Simulation summary

With r²SCAN+rVV10, we obtain for the short-circuited W(110)/Pca2_1-Hf0.5Zr0.5O2(001)/W(110) heterostructure (8 cation planes thick, ordered alloy, bcc W strained to fit the film, abrupt single-domain model, polarization counted from cubic fluorite, with W in place of all the outermost cations and 1 O added for each outermost cation at its top interface, polarized toward the top interface) (remark: not checked against measurements) an out-of-plane E-field in the film (negative if depolarizing) of 0.0 MV/cm.